Computed values

With r2SCAN meta-GGA, we obtain for rhombohedral PtSrF₆ (R-3) an average volume per atom of 12.8 A^3/atom.

With r2SCAN+rVV10, we obtain for orthorhombic Li₂Si₆O₁₃ (Ccc2) an average volume per atom of 12.5 A^3/atom.

Calculations on orthorhombic LiSb₃O₄Br₂ (Amm2) with r2SCAN meta-GGA yield an average volume per atom of 17.6 A^3/atom.

With r2SCAN meta-GGA, we obtain for cubic InSc₃O (Pm-3m) an average volume per atom of 17.4 A^3/atom.

Calculations on monoclinic Al₂Be₇S₁₀ (C2) with r2SCAN meta-GGA yield an average volume per atom of 16.1 A^3/atom.

Calculations on hexagonal Ga₃In₆Ir₂La (P6/mmm) with DFT (PBEsol) yield an average volume per atom of 21.2 A^3/atom.

With r2SCAN meta-GGA, we obtain for cubic Tc₃Sb₄As₃ (Im-3m) an average volume per atom of 19.6 A^3/atom.

Calculations on tetragonal AuRaH₂ (P4/mbm) with r2SCAN meta-GGA yield an average volume per atom of 19.1 A^3/atom.